Simulation summary

Formula	Space group	Functional	States at the Fermi level [per eV per atom]
SrGa$_{2}$Al$_{2}$ intermetallic	I4/mmm	DFT (r2SCAN)	0.27